Within PBE+D3(BJ), the P_Se defect in WVS2Se2 (P-6m2) (site fraction 1/8) is found to have a substitution energy E_sub of 1.34 eV.

Within DFT (LDA), a TiW2(001) slab (Fmmm) (20.0 Å thin film) is found to have a work function φ of 5.28 eV.

Within DFT-PBEsol, a hexagonal close-packed lutetium(0001) slab (5.5 Å thin film) is found to have a density of electronic states g(E) within roughly 0.2 eV on either side of the Fermi level of 2.710 states/eV per atom.

Rb4B4Se9S3 (P1) was studied in PET-MAD-S 1.6+D3(BJ) (machine-learned potential), where its G_VRH equals 9.18 GPa, its Young's modulus (Voigt–Reuss–Hill average) equals 24.03 GPa, its maximum zone-centre vibrational frequency of the computational cell equals 696.2 1/cm, its mixing energy relative to RbBSe3 and RbBS3 in the P21/c structure equals 0.890 meV/atom, its Hill-averaged Poisson ratio equals 0.308 and its polycrystalline P-wave velocity equals 2.906 km/s.

Within DFT-PBEsol, Cd6SeS5 (P31m) is found to have a cell volume per atom of 25.2 A^3/atom.

SnSiGe2 (R3m) was studied in DFT-PBE, where its a equals 4.176 Å and its lattice parameter c equals 20.53 Å.

Within DFT-PBEsol, the Sn_Sb defect in Ga2PSb (P3m1) (site fraction 1/9) is found to have a density of electronic states g(E) within roughly 0.4 eV on either side of the Fermi level of 0.104 states/eV per atom.

Within PET-OMat-S+D3(BJ) (machine-learned potential), the P_S defect (next to 1 Cd and 3 Mg) in Cd2MgS3 (P3m1) (site fraction 1/12) is found to have a substitution energy E_sub of 3.08 eV.

A two-dimensional crystal of HfTiSSe3 (Pm) (2-layer slab) was studied in r²SCAN+rVV10 (remark: doubtful), where its density of electronic states g(E) within roughly 0.2 eV on either side of the Fermi level equals 0.081 states/eV per atom.

The Bi_S defect in sulphur (S) (P3221) (site fraction 1/27) was studied in DFT-PBE, where its substitution energy E_sub equals 0.44 eV.

Within PBE+D3(BJ), the Cl_S defect (site 6 of 6) in WMo3S8 (Cm) (doped with 12.5% chlorine) is found to have a calculated widest DOS gap near the Fermi level EF of 0.661 eV and a calculated energy gap between occupied and unoccupied states of 0.000 eV.

Within DFT-r2SCAN, an Y2ScInN4(100) slab (I-4m2) (12.0 Å thin film) is found to have an ionization potential of 3.75 eV.

Within DFT-r2SCAN, a two-dimensional crystal of chromium silicon telluride (CrSiTe3) is found to have an a of 6.825 Å and a distance between the outermost atomic planes of 3.460 Å.

Within PET-MAD-S 1.6 (machine-learned potential), the (010) surface of SnGeSTe (Cm) (8.4 Å film) is found to have a surface energy σ of 0.29 J/m^2.

Within SevenNet-0 (machine-learned potential), Sc2TaNbO8 (C2) is found to have a bulk elastic modulus of 133 GPa.

Within DFT-PBE, a Ta3CN2(010) slab (Amm2) (9.2 Å thin film) (remark: doubtful: it includes the strain energy of another functional's geometry) is found to have a surface energy σ of 3.30 J/m^2.